Within r²SCAN, the recoil ejection of HfF from the surface of fluorinated monoclinic HfO2(001) (7.6 bridging fluorine atoms per square nanometre), modified by replacement of O with 2 fluorine atoms, 0.9 per square nanometre (Hf at z_top − 1.70 Å (z_top = highest atom), HfF kicked as one unit along the outward normal, bonded to the surface via 3 Hf-O and 3 Hf-F, A = 1.06 nm², T = 0 K) is found to have a pre-kick mean Hf-O bond length to the surface of 2.19 Å, a pre-kick mean Hf-F bond length to the surface of 2.09 Å, a Hf-F bond length within the group before the kick of 1.90 Å, a total Bader charge of the group before recoil of 2.07 e, an atoms-in-molecules (AIM) charge on the kicked Hf before the impulse of 2.74 e and an average Bader charge on the bonded F neighbours prior to recoil of -0.73 e.